DFT results

- monoclinic CsSrPSe4 (No. 11): r2SCAN+rVV10 ⟨V_Bader⟩(Cs) 39.1 Å³, ⟨V_Bader⟩(Sr) 19.6 Å³, ⟨V_Bader⟩(P) 14.4 Å³, ⟨V_Bader⟩(Se) 36.9 Å³
- Sc3Ga2Ge3 (I4cm): DFT (r2SCAN) ⟨V_Bader⟩(Sc) 11.6 Å³, ⟨V_Bader⟩(Ga) 19.3 Å³, ⟨V_Bader⟩(Ge) 24.1 Å³
- orthorhombic RaVN2 (No. 64): DFT (r2SCAN) ⟨V_Bader⟩(Ra) 28.0 Å³, ⟨V_Bader⟩(V) 8.8 Å³, ⟨V_Bader⟩(N) 16.6 Å³
- rhombohedral Ca4CeTh3As8 (No. 166): r2SCAN+rVV10 ⟨V_Bader⟩(Ca) 14.4 Å³, ⟨V_Bader⟩(Ce) 20.6 Å³, ⟨V_Bader⟩(Th) 22.9 Å³, ⟨V_Bader⟩(As) 35.7 Å³
- tetragonal Sr4Mn3O8Cl2 (No. 139): r2SCAN+U ⟨V_Bader⟩(Sr) 15.9 Å³, ⟨V_Bader⟩(Mn) 7.7 Å³, ⟨V_Bader⟩(O) 12.4 Å³, ⟨V_Bader⟩(Cl) 27.8 Å³
- orthorhombic Mn2RhCu (No. 25): DFT (r2SCAN) ⟨V_Bader⟩(Mn) 12.0 Å³, ⟨V_Bader⟩(Rh) 17.3 Å³, ⟨V_Bader⟩(Cu) 12.7 Å³
- orthorhombic CsK3Br4 (No. 65): r2SCAN+rVV10 ⟨V_Bader⟩(Cs) 38.7 Å³, ⟨V_Bader⟩(K) 22.8 Å³, ⟨V_Bader⟩(Br) 48.6 Å³
- monoclinic AgPd3F9 (No. 15): DFT (r2SCAN) ⟨V_Bader⟩(Ag) 24.7 Å³, ⟨V_Bader⟩(Pd) 14.0 Å³, ⟨V_Bader⟩(F) 14.2 Å³
- orthorhombic Ti2RhIr (No. 65): DFT (r2SCAN) ⟨V_Bader⟩(Ti) 9.2 Å³, ⟨V_Bader⟩(Rh) 19.1 Å³, ⟨V_Bader⟩(Ir) 21.6 Å³
- trigonal YPd3As2 (No. 164): DFT (r2SCAN) ⟨V_Bader⟩(Y) 15.1 Å³, ⟨V_Bader⟩(Pd) 16.9 Å³, ⟨V_Bader⟩(As) 19.6 Å³
- orthorhombic NiAl6 (No. 63): DFT (r2SCAN) ⟨V_Bader⟩(Ni) 26.1 Å³, ⟨V_Bader⟩(Al) 13.1 Å³
- triclinic C11H10Cl2N2NiO (No. 2): r2SCAN+rVV10 ⟨V_Bader⟩(N) 12.8 Å³, ⟨V_Bader⟩(H) 6.1 Å³, ⟨V_Bader⟩(Ni) 11.2 Å³, ⟨V_Bader⟩(C) 10.4 Å³, ⟨V_Bader⟩(O) 14.8 Å³, ⟨V_Bader⟩(Cl) 29.9 Å³
- monoclinic Sc2Mn3Ir (No. 12): DFT (r2SCAN) ⟨V_Bader⟩(Sc) 11.4 Å³, ⟨V_Bader⟩(Mn) 16.1 Å³, ⟨V_Bader⟩(Ir) 26.4 Å³
- AgV2F11 (I4/mcm): DFT (r2SCAN) ⟨V_Bader⟩(Ag) 19.6 Å³, ⟨V_Bader⟩(V) 5.8 Å³, ⟨V_Bader⟩(F) 14.0 Å³
- hexagonal SmNiP (No. 194): DFT (r2SCAN) ⟨V_Bader⟩(Sm) 17.5 Å³, ⟨V_Bader⟩(Ni) 15.0 Å³, ⟨V_Bader⟩(P) 20.5 Å³
- orthorhombic HfCrAl (No. 74): DFT (r2SCAN) ⟨V_Bader⟩(Hf) 17.1 Å³, ⟨V_Bader⟩(Cr) 17.4 Å³, ⟨V_Bader⟩(Al) 16.4 Å³
- hexagonal RbU(SO4)2 (No. 194): r2SCAN+U ⟨V_Bader⟩(Rb) 25.5 Å³, ⟨V_Bader⟩(U) 19.0 Å³, ⟨V_Bader⟩(S) 3.4 Å³, ⟨V_Bader⟩(O) 15.1 Å³
- Ca3Cu4Ge4 (Immm): DFT (r2SCAN) ⟨V_Bader⟩(Ca) 13.1 Å³, ⟨V_Bader⟩(Cu) 16.0 Å³, ⟨V_Bader⟩(Ge) 23.8 Å³
- monoclinic C13H16O3 (No. 4): r2SCAN+rVV10 ⟨V_Bader⟩(C) 9.3 Å³, ⟨V_Bader⟩(H) 6.4 Å³, ⟨V_Bader⟩(O) 15.0 Å³
- monoclinic MgCl2·10H2O (No. 12): r2SCAN+rVV10 ⟨V_Bader⟩(Mg) 4.6 Å³, ⟨V_Bader⟩(O) 17.3 Å³, ⟨V_Bader⟩(H) 1.9 Å³, ⟨V_Bader⟩(Cl) 29.8 Å³
- rhombohedral Pd12Cu6Au (No. 148): DFT (r2SCAN) ⟨V_Bader⟩(Pd) 15.2 Å³, ⟨V_Bader⟩(Cu) 11.4 Å³, ⟨V_Bader⟩(Au) 16.6 Å³
- monoclinic AmO2(IO3)2 (No. 14): r2SCAN+rVV10 ⟨V_Bader⟩(Am) 13.6 Å³, ⟨V_Bader⟩(I) 17.3 Å³, ⟨V_Bader⟩(O) 15.4 Å³
- SrCo2Si2 (Cmcm): DFT (r2SCAN) ⟨V_Bader⟩(Sr) 19.7 Å³, ⟨V_Bader⟩(Co) 16.6 Å³, ⟨V_Bader⟩(Si) 19.4 Å³
- MgZrPdAg (F-43m): DFT (r2SCAN) ⟨V_Bader⟩(Mg) 6.0 Å³, ⟨V_Bader⟩(Zr) 14.9 Å³, ⟨V_Bader⟩(Pd) 26.9 Å³, ⟨V_Bader⟩(Ag) 24.8 Å³
- monoclinic AgAu3Zn6 (No. 11): DFT (r2SCAN) ⟨V_Bader⟩(Ag) 17.1 Å³, ⟨V_Bader⟩(Au) 20.3 Å³, ⟨V_Bader⟩(Zn) 12.6 Å³
- orthorhombic Y2Mg7 (No. 63): DFT (r2SCAN) ⟨V_Bader⟩(Y) 23.4 Å³, ⟨V_Bader⟩(Mg) 20.6 Å³
- rhombohedral La2Ag12Al5 (No. 166): DFT (r2SCAN) ⟨V_Bader⟩(La) 23.4 Å³, ⟨V_Bader⟩(Ag) 20.7 Å³, ⟨V_Bader⟩(Al) 13.3 Å³
- triclinic C2H9ClFeN3O3S (No. 2): r2SCAN+rVV10 ⟨V_Bader⟩(Cl) 33.2 Å³
- tetragonal Nb8In (No. 139): DFT (r2SCAN) ⟨V_Bader⟩(Nb) 18.1 Å³, ⟨V_Bader⟩(In) 21.4 Å³
- Cu2FeO4 (Pm): r2SCAN+U ⟨V_Bader⟩(Cu) 9.1 Å³, ⟨V_Bader⟩(Fe) 7.3 Å³, ⟨V_Bader⟩(O) 11.5 Å³
- orthorhombic C5H4BrNO (No. 33): r2SCAN+rVV10 ⟨V_Bader⟩(C) 9.8 Å³, ⟨V_Bader⟩(H) 5.2 Å³, ⟨V_Bader⟩(O) 17.8 Å³, ⟨V_Bader⟩(N) 14.3 Å³, ⟨V_Bader⟩(Br) 33.8 Å³
- triclinic ZnMo2O4 (No. 2): r2SCAN+U ⟨V_Bader⟩(Zn) 16.5 Å³, ⟨V_Bader⟩(Mo) 11.8 Å³, ⟨V_Bader⟩(O) 12.3 Å³